First-principles data

With PET-OMat-S (machine-learned potential), we obtain for CaMgMn2Bi4 (space group Pmm2) a formation energy of -0.03 eV atom⁻¹.

With revPBE+D3(BJ), we obtain for InGaNAs (space group Cm) a formation energy of 0.09 eV atom⁻¹.

With MACE-MPA-0 (machine-learned potential), we obtain for ZrWN2 (space group R-3m) a formation energy of -0.85 eV atom⁻¹.

With PBEsol, we obtain for Ti2IrNiSi4 (space group Pm) a formation energy of -0.54 eV atom⁻¹.

Calculations on ScInGa2O6 (space group R3) with PBEsol yield a formation energy of -2.27 eV atom⁻¹.

Calculations on Li3NbS4 (space group P-43m) with PBEsol yield a formation energy of -1.13 eV atom⁻¹.

With r²SCAN, we obtain for WCu (space group R-3m) a formation energy of 0.47 eV atom⁻¹.

Calculations on B2AlN3 (space group P3m1) with PBE (remark: doubtful: it includes the strain energy of another functional's geometry) yield a formation energy of -1.15 eV atom⁻¹.

With SevenNet-l3i5 (machine-learned potential), we obtain for CoAl3 (space group Pm-3m) a formation energy of -0.26 eV atom⁻¹. When CoAl3 (phase not stated) is measured, the formation enthalpy is -36.4 kcal/mol (298 K).

Calculations on SnPbSi2O8 (space group Imm2) with MACE-MPA-0 (machine-learned potential) yield a formation energy of -1.92 eV atom⁻¹.

Calculations on Ta2Cr2TiC5 (space group I4/mmm) with r²SCAN yield a formation energy of -0.45 eV atom⁻¹.

Calculations on PdRu3SiGe3 (space group Pm) with r²SCAN (remark: doubtful: it includes the strain energy of another functional's geometry) yield a formation energy of -0.37 eV atom⁻¹.